{"compound": "Tl2SrUS4", "space_group": "#10", "method": "r2SCAN+rVV10 shifted to the HSE06 gap", "refractive index at 589 nm for light polarized at 38° to a": 2.45, "refractive index (589 nm, 20° from c)": 2.55, "refractive index at 589 nm for light polarized along b": 2.57}
{"compound": "Bi2OS2", "space_group": "#72", "method": "r2SCAN shifted to the HSE06 gap+SOC", "a-axis refractive index at 589 nm": 3.92, "refractive index at 589 nm for light polarized along b": 5.57, "refractive index along the c axis at 589 nm": 4.64}
{"compound": "Ho(SO4)F", "space_group": "#62", "method": "r2SCAN shifted to the HSE06 gap", "a-axis refractive index at 589 nm": 1.65, "refractive index at 589 nm for light polarized along b": 1.62, "refractive index along the c axis at 589 nm": 1.65}
{"compound": "C6H3N3O2S", "space_group": "#14", "method": "r2SCAN+rVV10 shifted to the HSE06 gap", "refractive index at 589 nm for light polarized at 41° to a": 1.95, "refractive index at 589 nm for light polarized along b": 2.22, "refractive index (589 nm, 48° from c)": 2.42}
{"compound": "barium disilicate", "space_group": "#15", "method": "r2SCAN shifted to the HSE06 gap", "refractive index at 589 nm for light polarized along b": 1.60, "index of refraction at 589 nm approximately perpendicular to the bc-plane": 1.61, "refractive index (589 nm, 3° from c)": 1.63, "experimental value": "BaSi2O5 (amorphous): refractive index = 1.608 (at 589 nm, glass)"}
{"compound": "C12H8Hg2I4N6", "space_group": "#2", "method": "r2SCAN+rVV10 shifted to the HSE06 gap", "refractive index at 589 nm for light polarized at 22° to a": 2.10, "refractive index at 589 nm in a direction 44° from the b axis": 2.47, "refractive index (589 nm, 20° from c)": 2.52}
{"compound": "CuAlSnSe4", "space_group": "Imma", "method": "r2SCAN shifted to the HSE06 gap", "a-axis refractive index at 589 nm": 2.95, "refractive index at 589 nm for light polarized along b": 3.06, "refractive index along the c axis at 589 nm": 3.13}
{"compound": "SrAu2O4", "space_group": "#88", "method": "r2SCAN shifted to the HSE06 gap", "ordinary refractive index at 589 nm": 2.34, "refractive index along the c axis at 589 nm": 2.59}
{"compound": "Rb2Hg2Te2Se", "space_group": "#12", "method": "r2SCAN+rVV10 shifted to the HSE06 gap", "refractive index at 589 nm for light polarized at 15° to a": 2.86, "refractive index at 589 nm for light polarized along b": 2.84, "refractive index (589 nm, 51° from c)": 3.46}
{"compound": "LaAuOTe", "space_group": "P4/nmm", "method": "r2SCAN shifted to the HSE06 gap", "ordinary refractive index at 589 nm": 3.47, "refractive index along the c axis at 589 nm": 3.59}
{"compound": "Bi2TeSCl2", "space_group": "#156", "method": "r2SCAN shifted to the HSE06 gap+SOC", "ordinary refractive index at 589 nm": 3.48, "refractive index along the c axis at 589 nm": 2.99}
{"compound": "CoCl2·6H2O", "space_group": "#12", "method": "r2SCAN+U+rVV10 shifted to the HSE06 gap", "refractive index (589 nm, nearly ⊥ ab plane)": 1.57, "refractive index at 589 nm for light polarized along b": 1.58, "refractive index at 589 nm for light polarized at 9° to a": 1.63, "experimental value": "refractive index = 1.525 (albrittonite, at 589 nm, least principal value)"}